Calculated properties

PBEsol ΔSCF on r²SCAN+rVV10 geometries run on a-SiO2 with OH coverage of 4.1 nm⁻², N atom (in a molecule with no bond to the surface; bonded to 2 C and Si; accepting an H bond from O) of intact adsorbed SiMe3(NMe2), coverage 0.69 per nm² (remark: not checked against measurements; one small patch, and a learned potential made the glass; the surface is metastable, as it has a lower form) finished: N 1s core-level shift (CLS) from the N site with 2 C and one Si as nearest neighbors in an isolated DMATMS molecule = 0.73 eV
HSE06 ΔSCF on r²SCAN+rVV10 geometries run on (0001) surface of β-Si3N4 with NH2 and NH coverages of 6.0 and 6.0 nm⁻², N atom (in C4H13N2Si; bonded to 2 C and Si; one of 2 alike) of the adsorbed product of the step N-H* + SiH(NMe2)3 → N-SiH(NMe2)2* + HNMe2, coverage 0.67 per nm² (remark: not checked against measurements; the product may have lower forms) finished: ΔEB(N 1s) relative to gas-phase 3DMAS (N bound to 2 C and Si) = -1.13 eV